{"compound": "Mn2IrPd2Cu", "space_group": "P4/mmm", "method": "DFT-r2SCAN", "mass per unit volume [g/cm^3]": 11.52, "decomposition energy (negative if stable) [meV/atom]": 145, "atomization energy per atom [eV/atom]": 4.53, "density of states at the Fermi energy [per eV per atom]": 0.52}
{"compound": "FeSiO4", "space_group": "Cmcm", "system": "double counting: following, bands: pbesol, kelvin: 600", "method": "PBEsol+DMFT at 600 K", "share of the density of states projected onto magnetic ions at the poorer edge of that gap [%]": 49}
{"compound": "LaFeGa2Al4", "space_group": "P4/mmm", "method": "DFT-PBEsol", "net magnetization [μ_B/atom]": 0.00}
{"compound": "Mg2ZrAu", "space_group": "Pnma", "method": "DFT-r2SCAN", "net magnetization [μ_B/atom]": 0.00}
{"compound": "FeNi7", "space_group": "Fm-3m", "system": "(110) surface", "method": "DFT-r2SCAN", "work function [eV]": 4.51}
{"compound": "CaGe2", "space_group": "P-3m1", "method": "DFT-r2SCAN", "cell volume per atom [Å³/atom]": 23.0}
{"compound": "Fe₄C", "space_group": "No. 149", "method": "DFT-r2SCAN", "mass per unit volume [g/cm^3]": 7.37, "atomization energy per atom [eV/atom]": 5.09, "density of states at the Fermi energy [per eV per atom]": 0.72}
{"compound": "NbAg₂O₃", "space_group": "No. 2", "method": "DFT-r2SCAN", "cell volume per atom [Å³/atom]": 14.6}
{"compound": "SnBeAg₂Se₄", "space_group": "No. 82", "system": "light: sun, lifetime: 1, gap: HSE06, bands: semilocal", "method": "HSE06, with r2SCAN's spin-orbit correction", "computed absorber band gap in the cell [eV]": 1.39}
{"compound": "PtSrAs₂O₅", "space_group": "No. 62", "method": "DFT-r2SCAN", "mass per unit volume [g/cm^3]": 5.83, "decomposition energy (negative if stable) [meV/atom]": 42, "atomization energy per atom [eV/atom]": 4.76}
{"compound": "CrSbO₄", "space_group": "No. 109", "method": "r2SCAN+U", "max. AM spin splitting [eV]": 0.40, "mean altermagnetic spin-splitting energy ⟨ΔE⟩ [eV]": 0.073, "energy of the lowest non-altermagnetic order relative to the lowest altermagnetic order [meV per magnetic atom]": 0.0}
{"compound": "Li7O2", "space_group": "P-3m1", "method": "DFT-r2SCAN", "formation enthalpy [eV/atom]": -1.31}
{"compound": "Tl2MoO6", "space_group": "P21/c", "method": "DFT-r2SCAN", "mass per unit volume [g/cm^3]": 8.50, "decomposition energy (negative if stable) [meV/atom]": -2, "atomization energy per atom [eV/atom]": 4.35}
{"compound": "CdHgMg₂Te₄", "space_group": "No. 82", "method": "r2SCAN+rVV10", "modulus of rigidity (G) [GPa]": 13, "modulus of elasticity in tension [GPa]": 36}
{"compound": "BeLi₂Cl₄", "space_group": "No. 112", "method": "r2SCAN0", "net magnetization [μ_B/atom]": 0.00}
{"compound": "Ti₃Mg₂", "space_group": "No. 164", "method": "DFT-r2SCAN", "mass per unit volume [g/cm^3]": 3.33, "decomposition energy (negative if stable) [meV/atom]": 88, "atomization energy per atom [eV/atom]": 3.41, "density of states at the Fermi energy [per eV per atom]": 0.76}